rev-vdW-DF2 predicts that Sc substituting for Mo in WMoTe4 (P-6m2) (1 in 4) (remark: doubtful: the moment doesn't fit the electron count, so bands are partly filled on this k-mesh) has a computed HOMO-LUMO energy gap ΔE_HL of 0.000 eV.
PBE+D3(BJ) predicts that Fe substituting for W (next to 6 S) in W2S3Se (P3m1) (under +1% of biaxial strain in the (0001) plane, 1 in 8) has a computed HOMO-LUMO energy gap ΔE_HL of 0.000 eV.
LDA predicts that I substituting for S (next to 6 Pb) in Pb3SnS4 (P4/mmm) (25% I) has a computed HOMO-LUMO energy gap ΔE_HL of 0.000 eV.
GFN1-xTB (tight binding) gives Bi substituting for Mo (Bi(Mo)) in 2H-MoSSe (site fraction 1/8) (remark: doubtful: it relaxed to a cell whose proportions differ from the given one's by over 8%) a computed HOMO-LUMO energy gap ΔE_HL of 0.000 eV.
r²SCAN gives Bi substituting for Ge (Bi(Ge)) in trigonal GeSi7 (P3m1) (site fraction 1/4) a computed HOMO-LUMO energy gap ΔE_HL of 0.000 eV.
HSE06@PBE predicts that InGaSeTe (P3m1) (remark: doubtful: the step to a band edge, which was taken from another method's bands, may not hold here) has a computed HOMO-LUMO energy gap ΔE_HL of 0.000 eV.
GGA-PBE predicts that a neutral Bi self-interstitial (Bi(i)) in tetragonal Bi2LuO4Cl (P4/mmm) (32-site supercell) has a computed HOMO-LUMO energy gap ΔE_HL of 0.000 eV.
RPBE gives SnGeSi (P1) a computed HOMO-LUMO energy gap ΔE_HL of 0.000 eV.